## the gas-phase reaction Hf(CH3)2Cp2 + HOSiH2OSiH2OH → Hf(OSiH2OSiH2OH)(CH3)Cp2 + CH4, path: direct proton transfer from the second OH; second reactant: a molecular model of a pair of neighbouring silanols; surface modeled: silica
ωB97M-V//ωB97X-D3(BJ) results
Eckart transmission coefficient for the highest-energy transition state at 100 °C: 1.2
Eckart transmission coefficient for the highest-energy transition state at 200 °C: 1.1
Eckart transmission coefficient for the highest-energy transition state at 300 °C: 1.1
Eckart transmission coefficient for the highest-energy transition state at 400 °C: 1

## the gas-phase protolysis WBr5 + HCOOH → W(HCOO)Br4 + HBr
ωB97M-V//ωB97X-D3(BJ) results
Eckart transmission coefficient for the highest-energy transition state at 100 °C: 1
Eckart transmission coefficient for the highest-energy transition state at 200 °C: 1
Eckart transmission coefficient for the highest-energy transition state at 300 °C: 1
Eckart transmission coefficient for the highest-energy transition state at 400 °C: 1

## the gas-phase ligand exchange MoOF4 + Al(C2H5)3 → MoO(C2H5)F3 + Al(C2H5)2F
ωB97M-V//ωB97X-D3(BJ) results
Eckart transmission coefficient for the highest-energy transition state at 100 °C: 1
Eckart transmission coefficient for the highest-energy transition state at 200 °C: 1
Eckart transmission coefficient for the highest-energy transition state at 300 °C: 1
Eckart transmission coefficient for the highest-energy transition state at 400 °C: 1

## the gas-phase abstraction Ru(acac)3 + OH → Ru(CH3C(O)CHC(CH2)O)(acac)2 + H2O, acac: acetylacetonate
ωB97M-V//ωB97X-D3(BJ) results
Eckart transmission coefficient for the highest-energy transition state at 100 °C: 1
Eckart transmission coefficient for the highest-energy transition state at 200 °C: 1
Eckart transmission coefficient for the highest-energy transition state at 300 °C: 1
Eckart transmission coefficient for the highest-energy transition state at 400 °C: 1

## the gas-phase protolysis Ta(CH3)3ClF + HF → Ta(CH3)3F2 + HCl
ωB97M-V//ωB97X-D3(BJ) results
Eckart transmission coefficient for the highest-energy transition state at 100 °C: 1
Eckart transmission coefficient for the highest-energy transition state at 200 °C: 1
Eckart transmission coefficient for the highest-energy transition state at 300 °C: 1
Eckart transmission coefficient for the highest-energy transition state at 400 °C: 1

## MoOCl3 + BCl3 → Mo(BCl2O)Cl4 (addition, gas phase)
ωB97M-V//ωB97X-D3(BJ) results
Eckart transmission coefficient for the highest-energy transition state at 100 °C: 1
Eckart transmission coefficient for the highest-energy transition state at 200 °C: 1
Eckart transmission coefficient for the highest-energy transition state at 300 °C: 1
Eckart transmission coefficient for the highest-energy transition state at 400 °C: 1

## gas-phase reaction SiCl3NH2 + NH3 → SiCl2(NH2)2 + HCl
ωB97M-V//ωB97X-D3(BJ) results
Eckart transmission coefficient for the highest-energy transition state at 100 °C: 1
Eckart transmission coefficient for the highest-energy transition state at 200 °C: 1
Eckart transmission coefficient for the highest-energy transition state at 300 °C: 1
Eckart transmission coefficient for the highest-energy transition state at 400 °C: 1

## gas-phase reaction Hf(CH3O)3Cp + SiH(OSiH3)3 → Hf(Si(OSiH3)3)(CH3O)3 + CpH, second reactant: a molecular model of a hydride; surface modeled: silica
ωB97M-V//ωB97X-D3(BJ) results
remark: another of the model's groups binds in the highest saddle, which may lie too low
Eckart transmission coefficient for the highest-energy transition state at 100 °C: 1
Eckart transmission coefficient for the highest-energy transition state at 200 °C: 1
Eckart transmission coefficient for the highest-energy transition state at 300 °C: 1
Eckart transmission coefficient for the highest-energy transition state at 400 °C: 1

## gas-phase reaction B(CH3)(OCH3)2 + CH3OH → B(OCH3)3 + CH4
ωB97M-V//ωB97X-D3(BJ) results
Eckart transmission coefficient for the highest-energy transition state at 100 °C: 5.7
Eckart transmission coefficient for the highest-energy transition state at 200 °C: 2.6
Eckart transmission coefficient for the highest-energy transition state at 300 °C: 1.8
Eckart transmission coefficient for the highest-energy transition state at 400 °C: 1.5

## gas-phase reaction RhCl(CO)2 + CH3CH2OH → Rh(CH3CH2O)(CO)2 + HCl
ωB97M-V//ωB97X-D3(BJ) results
Eckart transmission coefficient for the highest-energy transition state at 100 °C: 1
Eckart transmission coefficient for the highest-energy transition state at 200 °C: 1
Eckart transmission coefficient for the highest-energy transition state at 300 °C: 1
Eckart transmission coefficient for the highest-energy transition state at 400 °C: 1

## the gas-phase protolysis SiCl(CH3)3 + CH3SH → Si(CH3)3(SCH3) + HCl
ωB97M-V//ωB97X-D3(BJ) results
Eckart transmission coefficient for the highest-energy transition state at 100 °C: 1
Eckart transmission coefficient for the highest-energy transition state at 200 °C: 1
Eckart transmission coefficient for the highest-energy transition state at 300 °C: 1
Eckart transmission coefficient for the highest-energy transition state at 400 °C: 1

## the gas-phase protolysis Si(CH3)2(N(CH3)2)(NH2) + NH3 → Si(CH3)(N(CH3)2)(NH2)2 + CH4
ωB97M-V//ωB97X-D3(BJ) results
Eckart transmission coefficient for the highest-energy transition state at 100 °C: 2.2
Eckart transmission coefficient for the highest-energy transition state at 200 °C: 1.6
Eckart transmission coefficient for the highest-energy transition state at 300 °C: 1.4
Eckart transmission coefficient for the highest-energy transition state at 400 °C: 1.2